Calculated properties

At the DFT-LDA level, Cd1 Hg1 Te4 Zn2 in Cm, #8 (biaxial ε∥ = -0.5%, (001) plane) shows a theoretical direct band gap of 0.146 eV.